Formula	Space group	System	Theory	Remark	Net spin moment of the cell [μB]	Largest spin moment on one atom [μB]
CaTe$_3$O$_8$	C2/c	phosphorus on the oxygen site (P$_{\mathrm{O}}$) (site 2 of 4), 1 in 16	r2SCAN	-	1	0.171
zinc-blende GaSb	F$\bar{4}$3m	zirconium on the gallium site (Zr$_{\mathrm{Ga}}$), 1 in 16	HSE06	doubtful	0.252	0.161